Computed values

r2SCAN meta-GGA gives Mn-doped Σ5 (210)[001] symmetric tilt grain boundary in fcc Ir (substitutional at Ir site, 1.21 solute atoms/nm²) a shortest Mn-Ir distance of 2.82 Å, a Bader charge of the Mn solute of 1.04 e, an expansion normal to the boundary, relative to the clean one of 0.01 Å and a magnetic moment of the Mn solute of 3.95 μB.